Simulation summary

Crystal  Symmetry  System  Method  Density of states within about 0.2 eV of the Fermi energy [states/eV per atom]
CuInSb  P4/nmm, No. 129  -  rSCAN  0.391
MgZrRu4  F-43m, No. 216  cell parameters taken from MgZrCo4  HSE  0.561